Simulation summary

r2SCAN+rVV10 run on NbS2Br2 (C2/m), at 600 K finished: upper cut-off frequency enclosing 50% of the integrated spectral thermal conductivity κ(ω) for 100 nm grains = 49 cm^-1, upper cut-off frequency enclosing 90% of the integrated spectral thermal conductivity κ(ω) for 100 nm grains = 105 cm^-1
r2SCAN run on monoclinic MgRuO4 (P2/c), at 300 K finished: upper cut-off frequency enclosing 50% of the integrated spectral thermal conductivity κ(ω) for 100 nm grains = 107 cm^-1, upper cut-off frequency enclosing 90% of the integrated spectral thermal conductivity κ(ω) for 100 nm grains = 280 cm^-1
r2SCAN run on Ba2YbSbO6 (Fm-3m), at 600 K finished: upper cut-off frequency enclosing 50% of the integrated spectral thermal conductivity κ(ω) for 100 nm grains = 81 cm^-1, upper cut-off frequency enclosing 90% of the integrated spectral thermal conductivity κ(ω) for 100 nm grains = 205 cm^-1
r2SCAN run on monoclinic Mg2Rh3O8 (C2/m), at 600 K finished: upper cut-off frequency enclosing 50% of the integrated spectral thermal conductivity κ(ω) for 100 nm grains = 92 cm^-1, upper cut-off frequency enclosing 90% of the integrated spectral thermal conductivity κ(ω) for 100 nm grains = 210 cm^-1